Calculated properties

| Formula | System | Theory | Remark | Ti 2p3/2 XPS peak position on a Fermi-referenced binding-energy scale calibrated with one measured line [eV] |
|---|---|---|---|---|
| bare TiSi2 (001) substrate (C54 phase) | surface Ti atom (bonded to 8 Si, and to Cl and Al of the adsorbate; 0.1 Å above the adsorbate-free surface's top heavy atom) beside reacted AlCl3 (inserted into a surface bond), coverage 0.64 per nm² | r2SCAN ΔSCF on r2SCAN+rVV10 geometries | its lab check passed, but had no case like this; the thin slab distorts; the surface is metastable, as it has a lower form; its calibration, in a metal, may not carry over; other products may be lower | 454.16 |